Computed values

At the HISS level, the La3Cr2N6(101) surface [I4/mmm, No. 139] (11.2-Å-thick slab) (remark: doubtful) shows a total magnetic moment per atom of 0.27 μB/atom.
At the DFT (r2SCAN) level, C substituting for N (site 2 of 7) in Cr2Ti3Hf2N7 [R3m] (4.76% C) shows a N(E) within ~0.4 eV of E_F of 0.287 states/eV per atom, a spin polarization near E_F of -22.25 %, a net spin magnetic moment per cell of 13.51 μ_B and a largest local magnetic moment (spin contribution) of 2.525 μ_B.
According to DFT (r2SCAN), a neutral Y vacancy defect (VY) in YCuSi [P63/mmc, No. 194] (cell size N_atoms = 24) has a N(E) within ~0.4 eV of E_F of 0.438 states/eV per atom.
According to WC, the (100) surface of Cs4TeHI [I4mm] (14.1 Å film) has an ionisation energy of 2.23 eV.
According to hybrid DFT (HSE06), a Si atom occupying a C lattice site (SiC) (site 2 of 2) in Sc8C4N [R-3m, No. 166] (with 6.25% silicon) (remark: doubtful: the average over energy may be far from the value at the Fermi level itself, and can even change the other way) has a N(E) within ~0.4 eV of E_F of 0.371 states/eV per atom.
At the DFT (r2SCAN) level, Ti3CoIr2Rh3Al3 [Imm2, No. 44] shows a theoretical density of 9.794 g cm⁻³, an average nearest-neighbor distance of 2.589 Å, an a of 4.102 Å, a b-axis length of 12.30 Å, a lattice constant c of 6.560 Å and an average nearest-neighbor distance around Ir (CN = 12) of 2.732 Å.
According to hybrid DFT (HSE06), a neutral C interstitial in WCrCo2 [P4/mmm] (32-atom cell, from the pure elements) (remark: doubtful: it includes the strain energy of another functional's geometry) has a ΔE_f of -0.37 eV.
At the DFT (r2SCAN) level, a Ta atom occupying a Hf lattice site (TaHf) in Hf2CrB6 [P-31m, No. 162] (1 of 6 replaced) shows a N(E) within ~0.4 eV of E_F of 0.197 states/eV per atom, a spin polarization near E_F of 49.10 %, a net spin magnetic moment per cell of 7.188 μ_B and a largest local magnetic moment (spin contribution) of 2.484 μ_B.